Task: estimate the r²SCAN on r²SCAN+rVV10 geometries result for an O atom (bonded to C, and to 2 Mo of the surface) of intact adsorbed acetylacetone (enol) on O(2×1)/Mo(110) with threefold-hollow adsorption at θ_O = 0.5 (0.89 nm⁻² coverage) (remark: at best metastable, as a reacted form is lower).
Answer: net Bader charge of the oxygen atom in the ground state -1.23 e, atoms-in-molecules (AIM) charge on O with the core vacancy present and its charge counted -0.78 e and number of electrons gained by the adsorbate on core-hole formation from Bader analysis, which overestimates the charge transfer 0.71

Task: estimate the r²SCAN+rVV10 result for a full inhibitor layer of 1-hexyne (bound by BuCCH → C6H9* + ½ H2) on clean (0001) surface of ruthenium (1.57 nm² periodic slab, molecular surface concentration 6.3 nm⁻²).
Answer: work function 3.33 eV

Task: estimate the RPBE//rev-vdW-DF2 result for CCN* dissociation to C2* + N* at the (211) surface of iridium.
Answer: activation energy from the adsorbed reactant 1.63 eV

Q: What does r²SCAN give for an O atom (bonded to 2 In and 1 Ga at 1.85 to 2.06 Å) in InGaZnO4 in a low-density amorphous state at 5.24 g/cm³ (quenched structure 2, no defects) (remark: such values missed their lab check; a learned potential made the glass)?
A: The oxygen-17 quadrupolar coupling C_Q is 5.13 MHz and the quadrupolar asymmetry is 0.47.

Q: What does r²SCAN-D4//ωB97X-D3(BJ) give for dissociative ionization of gaseous SbH2(NH2) by electron impact to give SbH2 + NH2⁺ + 2 e⁻ (remark: not checked against measurements)?
A: The thermochemical onset at 0 K is 13.45 eV.

Task: estimate the r²SCAN result for the 14 Zn atoms in amorphous 2:2:1 indium-gallium-zinc oxide (quenched structure 4, no defects) (remark: not checked against measurements; a learned potential made the glass).
Answer: standard deviation of the initial-state Zn 1s core-level shift across atoms 0.24 eV, lowest initial-state Zn 1s core-level shift (CLS) with respect to the mean binding energy -0.39 eV and largest upward shift of the Zn 1s core-level binding energy from its site-averaged value (initial-state model) 0.36 eV

Task: estimate the rev-vdW-DF2 result for NiCp adsorbed on Si-terminated NiSi2(111).
Answer: minimum adsorbate–surface Ni–Si distance 2.26 angstrom, minimum Ni-Ni bond length between adsorbate and surface 2.58 angstrom, minimum adsorbate–surface C–Si distance 2.01 angstrom, longest C-C bond length in the adsorbate 1.50 angstrom and maximum Ni–C bond distance in the adsorbate 2.29 angstrom

Q: What does r²SCAN give for an In atom (bonded to 6 O; to 5 O without the defect; 2.75 Å from the defect) at an O vacancy holding two H (charge +2; as one H on metal and a hydroxyl; the missing O was bonded to 1 In and 3 Zn; nearest metals Zn at 1.8 Å, In at 2.0 Å, Zn at 2.4 Å, Zn at 2.4 Å and In at 3.6 Å) in amorphous 5:1:6 indium-gallium-zinc oxide (remark: not checked against measurements; a learned potential made the glass; includes a lasting rearrangement of the glass; without the cell's charged background, about 0.2 eV higher per unit of positive charge; with the core hole its sign may differ)?
A: The initial-state In 1s core-level shift (CLS) from the mean In binding energy in the defect-free film is 0.18 eV and the change in the atom's initial-state In 1s binding energy on introducing the defect is -0.11 eV.

Q: What does r²SCAN give for 90° Shockley partials in cubic gallium monoarsenide (F-43m) (Burgers vector 1/6⟨112⟩, line along ⟨110⟩, glide plane (111), core structure: glide set, with the single-period reconstruction, dipole array with cores 20 Å apart) (remark: not checked against measurements; the cell has little or no gap, so it may not be converged)?
A: The dislocation core energy per unit length (core radius r_c = b), average of the As and Ga cores is 0.228 eV/Å and the total energy per unit length of dislocation line, E_core + E_el + E_SF, As/Ga core average is 0.599 eV/Å.

Task: estimate the PBE0-D3(BJ) result for the gas-phase reaction Hf(nPr)Cl3 → HfHCl3 + propene (remark: not checked against measurements).
Answer: reaction enthalpy change, ΔH_rxn (298 K) 139.6 kJ/mol and reaction entropy ΔS_r (298 K, 1 bar) 160 J/(mol K)

Q: What does r²SCAN+rVV10//rev-vdW-DF2 give for Rh(C2H5)(PF3)2 adsorbed on Rh(111) (remark: the same calculation in rev-vdW-DF2 missed its lab check; some starts fell apart, so it may be short-lived; the slab's lower magnetic state isn't used)?
A: The formation energy (reference states: Rh(s), CH4(g), HF(g), PH3(g), H2(g)) is -4.70 eV.

Task: estimate the ωB97M(2) with measured sublimation enthalpies and rev-vdW-DF2's formation energy of the solid result for the reaction NbCp(CO)4(g) + 2 SiHCl3(g) + 17/6 H2(g) → NbSi2(s) + 5/3 CH3CCH(g) + 4 CO(g) + 6 HCl(g) (remark: the same calculation in ωB97M-V missed its lab check).
Answer: enthalpy of reaction at 298 K 7.17 eV

Q: What does r²SCAN give for an O atom (bonded to 2 Ga and 1 Zn; 2.53 Å from the defect) at an O vacancy holding two H (charge +2; as one H on metal and a hydroxyl; the missing O was bonded to 2 Ga and 1 Zn; nearest metals Ga at 1.4 Å, Zn at 1.9 Å, Ga at 2.3 Å, Zn at 3.6 Å and Zn at 3.6 Å) in non-crystalline Ga-Zn oxide of metal composition Ga:Zn = 1:5 (remark: not checked against measurements; a learned potential made the glass; includes a lasting rearrangement of the glass; without the cell's charged background, about 0.2 eV higher per unit of positive charge; with the core hole its sign may differ)?
A: The initial-state O 1s core-level shift (CLS) from the mean O binding energy in the defect-free film is 0.41 eV and the change in the atom's initial-state O 1s binding energy on introducing the defect is 0.23 eV.

Q: What does ωB97X-D3(BJ) give for gaseous In(OH2) (name: aquaindium)?
A: The distance between In and O is 2.643 angstrom.

Q: What does rev-vdW-DF2 give for an acetylacetonate (acac) adlayer on Al/Ir-terminated IrAl(110) (1.79 nm² cell, acac: acetylacetonate) (remark: not checked against measurements)?
A: The mean energy of formation per adspecies at a surface density of 3.9 nm⁻², relative to CH4(g), H2O(g) and H2(g) is 4.62 eV and the mean energy of formation per adspecies at a surface density of 4.5 nm⁻², relative to CH4(g), H2O(g) and H2(g) is 4.85 eV.

Task: estimate the r²SCAN+rVV10 result for a Pca2_1 ZrO2 (010) slab in vacuum (4 cation layers) (polar axis ∥ c, adsorbate-free) (remark: not checked against measurements).
Answer: interlayer spacing between cation layers 1 and 2 (numbered from the surface, averaged over both faces) 2.267 angstrom and interlayer spacing between cation layers 2 and 3 (numbered from the surface, averaged over both faces) 2.720 angstrom